DFT results

According to PBE0-D3(BJ)//ωB97X-D3(BJ), the gas-phase dissociation ZrCpBr → ZrBr + Cp (remark: not checked against measurements; a ground state's spin is unsure) has a bond dissociation energy (BDE) at 0 K of 4.92 eV.
At the B2GP-PLYP-D3(BJ)//ωB97X-D3(BJ) level, the reaction OsCl3(g) → OsCl2(g) + Cl(g) (remark: not checked against measurements) shows a bond dissociation energy (BDE) at 0 K of 3.12 eV.